GeSe2 (space group R-3m, no. 166)
functional: DFT-LDA
mean density of states in a window of roughly ±0.2 eV centred on EF: 0.442 states/eV per atom
avg. Fermi velocity vF: 3.456 10⁵ m/s